{"formula": "dissociation of adsorbed SiH(CH₃)₃ into adsorbed Si(CH₃)₃ and H on Cl-precovered Ru(0001) (5.9 Cl atoms per nm²)", "case": "periodic surface cell of 1.02 square nanometres", "xc": "harmonic transition-state theory on rev-vdW-DF2", "remark": "this method missed its lab check on clean surfaces' barriers; any barrier to entering the layer is left out; may be too fast, as any rise to the separated fragments isn't counted", "common logarithm of the reaction probability per surface collision from the gas phase at 300 °C, layer blocking not included": -1.2}
{"formula": "diffusion of the pair of substitutional P and a vacancy on Si sites along the (114)[1-10] symmetric tilt grain boundary in C11b WSi2", "xc": "RPBE", "remark": "not checked against measurements", "defect segregation energy with respect to bulk WSi₂ (negative = bound) [eV]": -1.54}
{"formula": "the reaction MoO(acac)2* → Mo(acac)2* + O* on Mo(111)", "case": "acac: acetylacetonate", "xc": "r2SCAN+rVV10//rev-vdW-DF2", "remark": "this method puts whole depositions too far uphill", "reaction energy at infinite separation of the adsorbed species [eV]": 0.03}
{"formula": "OH-terminated anatase TiO₂(001) (4.7 terminal OH nm⁻²)", "case": "O atom (in C6H18N3O3Ti; bonded to O and C, and to Ti of the surface) of the adsorbed product of the step O-Ti(NMe2)3* + O3 → O-Ti(NMe2)2(NMeCH2-OOOH)* (earlier: Ti(NMe2)4 binds at O-H and loses NMe2 as HNMe2), surface coverage 0.78 nm⁻²", "xc": "r2SCAN ΔSCF on r2SCAN+rVV10 geometries", "remark": "not checked against measurements; the real surface's full reconstruction is left out; the product may have lower forms", "initial-state O 1s CLS vs O bonded to O in O₃(g) [eV]": -0.31}
{"formula": "α-GaN", "case": "(V_Ga–Zn_Ga) defect complex, spin magnetic moments of 0 and 1 μB in charge states 0 and -1, respectively, metastable in charge state -1", "xc": "DD-r2SCAN", "remark": "the same atoms are lower as another defect; such barriers missed their lab check, and real ones can be far lower", "classical electron trapping barrier from configuration-coordinate potential energy curves, defect charge 0 before capture [eV]": 0.07, "activation barrier for capture of an electron at charge 0, Marcus model [eV]": 0.06, "ΔE_b for hole capture, q = -1 (classical, from potential energy curves along the configuration coordinate) [eV]": 0.60, "hole capture barrier from Marcus theory (initial charge state -1) [eV]": 0.33}
{"formula": "a Si vacancy near the interface of SiO2 on 4H-SiC(1-100)", "case": "1.9 Å into the 4H-SiC from interface 1, at a site bonded to 4 C", "xc": "HSE06", "remark": "one site in one model; the defect moves or rebonds away from this site; a broken-symmetry spin state; this method missed its lab check", "disproportionation energy U_eff for 2 D^q → D^(q+1) + D^(q−1), q = -1 [eV]": -0.20}
{"formula": "gas-phase dissociation LaH(NEtMe)2 → LaH(NEtMe) + NEtMe", "xc": "ωB97M-V//ωB97X-D3(BJ)", "remark": "not checked against measurements", "dissociation energy at 0 K [eV]": 3.60}
{"formula": "perovskite CaTiO3 with 1 Zn for Ti and 2 Nb for Ti in 8 formula units", "case": "lowest arrangement found, stress-free, space group P1", "xc": "r2SCAN+rVV10", "remark": "not checked against measurements", "effective coordination number of Ti": 5.8, "greatest distance of any Ti atom from its ideal site [Å]": 0.12, "average bond length d_av of Zn [Å]": 2.068, "minimum Zn bond distance d_min [Å]": 2.049, "effective coordination number of Zn": 6, "greatest distance of any Zn atom from its ideal site [Å]": 0.01}